r2SCAN run on Ru3Sn7 (Im-3m), at 600 K finished: median free path (heat carriers) = 19 nm, median speed (heat carriers) = 2.4 km/s, median lifetime (heat carriers) = 5.9 ps
r2SCAN run on orthorhombic YF3 (Pnma), at 600 K finished: median free path (heat carriers) = 4.8 nm, median speed (heat carriers) = 3.2 km/s, median lifetime (heat carriers) = 1.5 ps
r2SCAN run on LaPN₂ (C2/c), T = 300 K finished: median free path (heat carriers) = 27 nm, median speed (heat carriers) = 2.5 km/s, median lifetime (heat carriers) = 8.9 ps
r2SCAN run on TiRhSn (Cm), at 300 K finished: median free path (heat carriers) = 55 nm, median speed (heat carriers) = 2.5 km/s, median lifetime (heat carriers) = 20 ps
r2SCAN+rVV10 run on Bi₄VTe₇ (P-3m1), T = 300 K finished: median free path (heat carriers) = 25 nm, median speed (heat carriers) = 1.2 km/s, median lifetime (heat carriers) = 19 ps
r2SCAN+rVV10 run on SrMg2Sb2 (P-3m1), at 300 K finished: median free path (heat carriers) = 46 nm, median speed (heat carriers) = 2.0 km/s, median lifetime (heat carriers) = 22 ps
r2SCAN+rVV10 run on Ba₆TeS₄ (Cmcm), T = 300 K finished: median free path (heat carriers) = 23 nm, median speed (heat carriers) = 1.5 km/s, median lifetime (heat carriers) = 17 ps
r2SCAN run on AgZnPS₄ (I-4), T = 300 K finished: median free path (heat carriers) = 59 nm, median speed (heat carriers) = 2.0 km/s, median lifetime (heat carriers) = 28 ps
r2SCAN run on La₃Y₂Ga₃O₁₂ (Ia-3d), T = 300 K finished: median free path (heat carriers) = 76 nm, median speed (heat carriers) = 3.0 km/s, median lifetime (heat carriers) = 17 ps
r2SCAN run on Ti₄Ge₃Si (P2₁/m), T = 600 K finished: median free path (heat carriers) = 27 nm, median speed (heat carriers) = 3.3 km/s, median lifetime (heat carriers) = 7.0 ps
r2SCAN run on AgCuScF6 (C2/c), at 300 K finished: median free path (heat carriers) = 3.1 nm, median speed (heat carriers) = 1.5 km/s, median lifetime (heat carriers) = 2.1 ps
r2SCAN+rVV10 run on 3R-MoSe₂ (R3m), T = 600 K finished: median free path (heat carriers) = 59 nm, median speed (heat carriers) = 2.9 km/s, median lifetime (heat carriers) = 15 ps
r2SCAN+rVV10 run on W2SeS3 (Pm), at 300 K finished: median free path (heat carriers) = 220 nm, median speed (heat carriers) = 3.0 km/s, median lifetime (heat carriers) = 56 ps
r2SCAN run on HgWO₄ (C2/c), T = 600 K finished: median free path (heat carriers) = 6.3 nm, median speed (heat carriers) = 1.8 km/s, median lifetime (heat carriers) = 3.9 ps
r2SCAN run on pyrochlore Pr₂Zr₂O₇, T = 300 K finished: median free path (heat carriers) = 28 nm, median speed (heat carriers) = 3.4 km/s, median lifetime (heat carriers) = 6.4 ps
r2SCAN+rVV10 run on hexagonal LaCl₃ (P6₃/m), T = 300 K finished: median free path (heat carriers) = 19 nm, median speed (heat carriers) = 2.1 km/s, median lifetime (heat carriers) = 7.3 ps